First-principles data

Formula  Space group  Theory  Result
YMnS3  Pnma  r2SCAN  max. atomic-sphere spin moment ms 3.62 Bohr magnetons; energy of the lowest competing magnetic order relative to the lowest altermagnetic order -77 meV per magnetic atom
monoclinic Y6As2PS3  C2/m, no. 12  r2SCAN  bulk elastic modulus 89 GPa
orthorhombic Ti2P  Pnma, no. 62  r2SCAN  formation energy -1.17 eV atom⁻¹
monoclinic V2TiSe4  C2/m, no. 12  r2SCAN  elastic tensor component C11 124 GPa; elastic tensor component C12 35.8 GPa; elastic tensor component C13 42.5 GPa; elastic tensor component C22 128 GPa; elastic tensor component C23 57.8 GPa; elastic tensor component C33 135 GPa